First-principles data

* Bi4Te3O4 (Amm2): PBEsol lowest zone-center optical phonon frequency (negative if imaginary) 15.48 1/cm
* BaCu4P2 (R-3m, No. 166): MACE-MPA-0 (machine-learned potential) lowest zone-center optical phonon frequency (negative if imaginary) 69.78 1/cm